the reaction SiBr2* → SiBr* + Br* on Si-terminated Mo3Si(110)
functional: rev-vdW-DF2
d(Br–Si) at the transition state for the bond being cleaved: 2.94 angstrom
modulus of the imaginary harmonic frequency of the transition structure on a rigid slab: 137 cm⁻¹
net atomic Bader charges summed over the adsorbate in the transition state: -0.49 e
ΔZPE‡ (forward): -0.02 eV

SiBr4* dissociation into SiBr3* and Br* on the Si-terminated C49-TiSi2(021) surface (a < c < b)
functional: rev-vdW-DF2
d(Br–Si) at the transition state for the bond being cleaved: 2.67 angstrom
modulus of the imaginary harmonic frequency of the transition structure on a rigid slab: 38 cm⁻¹
net atomic Bader charges summed over the adsorbate in the transition state: -0.53 e
ΔZPE‡ (forward): -0.03 eV

the reaction SiBrI* → SiI* + Br* on Si-terminated tetragonal MoSi2(112)
functional: rev-vdW-DF2
d(Br–Si) at the transition state for the bond being cleaved: 2.45 angstrom
modulus of the imaginary harmonic frequency of the transition structure on a rigid slab: 32 cm⁻¹
net atomic Bader charges summed over the adsorbate in the transition state: -0.32 e
ΔZPE‡ (forward): -0.01 eV

Br atom transfer from adsorbed SiBrI3 to the Si-terminated TaSi2(10-12) surface, leaving SiI3*
functional: rev-vdW-DF2
remark: further bonds break past the saddle
d(Br–Si) at the transition state for the bond being cleaved: 2.33 angstrom
modulus of the imaginary harmonic frequency of the transition structure on a rigid slab: 15 cm⁻¹
net atomic Bader charges summed over the adsorbate in the transition state: -0.35 e
ΔZPE‡ (forward): -0.01 eV